## amorphous InGaZnO$_4$ surface bearing 6.9 OH groups per nm², reaction O-ZnEt* + H2O → O-Zn(OH)* + C2H6 (co-reactant's ligand exchange; following O-H* + ZnEt2 → O-ZnEt* + C2H6; the grafted Zn is bonded to two O of the surface), 1.16 nm² supercell
RPBE//r²SCAN+rVV10 results
remark: not checked against measurements; one patch of a glass that a learned potential made
reactant adsorption energy (negative if bound): -0.21 eV
ΔE$_{rxn}$ from the separated reactants to the separated products: 0.34 eV
energy of the separated products relative to the separated reactants, at the best site found: -0.80 eV
energy of the adsorbed products relative to the separated reactants, before desorption: 0.45 eV
energy required to desorb the gaseous product: -0.11 eV